Al<sub>2</sub>In<sub>6</sub>P<sub>5</sub>As<sub>3</sub> in P1 was studied in HSE06, where its calculated widest band gap in the vicinity of the Fermi level equals 1.442 eV and its calculated highest occupied to lowest unoccupied eigenvalue gap equals 1.442 eV.